Computed values

When ordered VS0.5Se1.5 [Pmm2] (in the unit cell of Mo2SSe3) is calculated with r2SCAN+D3(BJ), the highest spin moment of any atom is 1.127 Bohr magnetons.
We ran DFT-HSE06 on scandium iron vanadium oxide (Sc2FeVO6) [R3] and found that its highest spin moment of any atom is 4.138 Bohr magnetons.
We ran vdW-DF2 on strontium chromium oxide (SrCrO2) [P4/mmm] ((100) in-plane biaxial strain of +1%) and found that its highest spin moment of any atom is 3.134 Bohr magnetons.
When CuMoO4 [Cmcm] (+0.8% uniaxial strain along [100]) is calculated with HSE03, the highest spin moment of any atom is 0.767 Bohr magnetons.
When vanadium monotelluride [Cmcm] ((001) in-plane biaxial strain of -1%) is calculated with DFT-HSE06, the highest spin moment of any atom is 2.454 Bohr magnetons.
When lithium iron iodide (LiFeI4) [P2/m] (ferromagnetic (001) planes stacked antiferromagnetically) is calculated with MS1 (remark: doubtful: a label or description may not fit the structure that was computed), the highest spin moment of any atom is 3.784 Bohr magnetons.
We ran sX-LDA on O [P42/mnm] (at 2 GPa) and found that its highest spin moment of any atom is 0.893 Bohr magnetons.
We ran HSE06+D3(BJ) on vanadium diselenide [P-3m1] (ferromagnetic (0001) planes stacked antiferromagnetically) and found that its highest spin moment of any atom is 1.566 Bohr magnetons.